* 3-layer stack of BN in Ab Ca Ab stacking, stacking listed bottom to top, anions in uppercase, under an out-of-plane electric field D/ε0, positive pointing up, fixed atomic positions: HSE06 on r2SCAN+rVV10 geometries (remark: not checked against measurements) theoretical band-gap energy at 0 V/nm 5.754 eV